When CaHgPb (space group P63mc, #186) is calculated with DFT (r2SCAN), the density is 8.89 g cm⁻³, the energy relative to competing phases is -8 meV per atom and the DOS(EF) is 0.17 per eV per atom. We ran r2SCAN+rVV10 on skutterudite CoAs3 (space group Im-3) and found that its energy released on O2 uptake is 4.05 eV per molecule and its first-step O2 uptake by mass is 32.9 %. We ran DFT (r2SCAN) on Ta2Ni9Zn (space group P-3m1, #164) and found that its volume per atom is 12 Å³ per atom. When NaMnFeOsO6 (space group R3) is calculated with DFT (r2SCAN), the volume per atom is 10 Å³ per atom. We ran DFT (r2SCAN) on Cr2SeS2 (space group P-1, #2) and found that its volume per atom is 18 Å³ per atom. We ran DFT (PBE) on K2LiVO4 (space group C2, #5) and found that its density is 1.86 g cm⁻³, its energy relative to competing phases is 53 meV per atom and its energy of cohesion is 4.87 eV atom⁻¹. We ran DFT (r2SCAN) on RbKCu2F6 (space group P4/m, #83) and found that its volume per atom is 14 Å³ per atom. When Li5Fe3O8 (space group C2, #5) is calculated with hybrid DFT (HSE06), the Heyd–Scuseria–Ernzerhof (HSE06) energy gap Eg is 1.38 eV. When K2NiF4-type Rb2NiF4 is calculated with r2SCAN+U, the total magnetic moment per atom is 0.0 μB/atom. When ScTi3B4N2 (space group R-3m, #166) is calculated with DFT (PBE), the heat of formation is -1.3 eV atom⁻¹. We ran DFT (PBE) on C15 Laves phase CeIr2 (spin polarization neglected) and found that its B0 is 195 GPa. We ran DFT (r2SCAN) on TlLu(SO4)2 (space group P-3m1) and found that its volume per atom is 17 Å³ per atom. We ran DFT (r2SCAN) on Ca5Ru9Si4 (space group R-3m, #166) (spin polarization neglected) and found that its volume per atom is 17 Å³ per atom. We ran r2SCAN+rVV10 on wolframite-type iron(III) vanadate and found that its density is 4.85 g cm⁻³, its energy relative to competing phases is -11 meV per atom and its energy of cohesion is 5.73 eV atom⁻¹. Experimentally, FeVO4 (P-1) has a density of 3.6 g/cm³. We ran DFT (r2SCAN) on DyRh4In3 (space group P4/mmm, #123) and found that its volume per atom is 17 Å³ per atom. We ran DFT (r2SCAN) on LiBF4 (lithium borofluoride) (space group I-4, #82) and found that its modulus of rigidity (G) is 2.9 GPa and its Young's modulus is 7.3 GPa.